First-principles data

| Compound | System | Functional | Remark | ε(+1/-1) − E_VBM, In₀.₅Ga₀.₅As [eV] |
|---|---|---|---|---|
| C_Ga near the Al₂O₃/In₀.₅Ga₀.₅As(001) heterointerface on the cation-terminated face | 2.9 Å inside In₀.₅Ga₀.₅As from interface 1, the cation-terminated top In₀.₅Ga₀.₅As (001) surface capped by Al₂O₃ | TASK | one site in one model; includes a wider rearrangement of the stack; the defect moves or rebonds away from this site; the same calculation in HSE06 missed its lab check | 0.65 |